When the aqueous cleavage of the Ge-O bond of GeF3-OSi(OH)3 (a cluster model of a silicate of Ge) by HF2⁻ (3 further explicit waters, etchant at 1 mol/L, associative path) is calculated with ωB97M-V/SMD//B3LYP-D4 (remark: this method missed its lab check), the Gibbs energy of the first intermediate relative to the separated reactants (adduct, 25 °C) is -65.0 kJ/mol, the Gibbs energy of the second transition state relative to the separated reactants (Ge-O forms, 25 °C) is -50.3 kJ/mol, the Gibbs energy of the second intermediate relative to the separated reactants (adduct, 25 °C) is -83.9 kJ/mol, the Gibbs energy of the third transition state relative to the separated reactants (3 H transfers, 25 °C) is -67.9 kJ/mol, the Gibbs energy of the third intermediate relative to the separated reactants (adduct, 25 °C) is -72.9 kJ/mol and the Gibbs energy of the fourth transition state relative to the separated reactants (Ge-O breaks, 25 °C) is -47.0 kJ/mol.

We ran LC-ωPBE-D3(BJ)/SMD//B3LYP-D4 on Si–Sn oxidation by HO2⁻(aq) in SiGeSn modeled as the SiH3-SnH3 cluster (extra explicit H2O: 3, etchant: 1 mol/L, reaction type: multistep oxidation) (remark: this method missed its lab check) and found that its Gibbs energy of the first intermediate relative to the separated reactants (adduct, 25 °C) is 27.3 kJ/mol, its Gibbs energy of the second intermediate relative to the separated reactants (with the bond broken and a new group on the center, 25 °C) is 15.7 kJ/mol and its Gibbs energy of the third transition state relative to the separated reactants (Sn-O forms and O-O breaks, 25 °C) is 64.7 kJ/mol.

When Si–O bond scission by water in the low-k SiOCH cluster model Si(CH3)2F–OSiH3 under aqueous conditions (associative reaction in pure water with 3 more waters included explicitly) is calculated with ωB97M-V/C-PCM//B3LYP-D4 (remark: this method missed its lab check), the Gibbs energy of the first intermediate relative to the separated reactants (adduct, 25 °C) is 98.1 kJ/mol and the Gibbs energy of the second intermediate relative to the separated reactants (adduct, 25 °C) is 104.4 kJ/mol.